DFT results

ScBN2 (space group C2/m), (001) surface, 14.6 Å film by DFT (PBEsol) => γ$_{surf}$ 0.58 J/m^2
MoSiTa (space group Pnma), (100) face, 3.4 Å thick by DFT (PBEsol) => γ$_{surf}$ 2.90 J/m^2
Lu2Cu2In (space group P4/mbm), (100) surface, 3.6 Å film by DFT (PBEsol) => γ$_{surf}$ 1.48 J/m^2
Cu$_5$Ni (space group P$\bar{3}$m1), (11$\bar{2}$0) face, 3.8 Å thick by MEAM (force field) => γ$_{surf}$ 1.48 J/m^2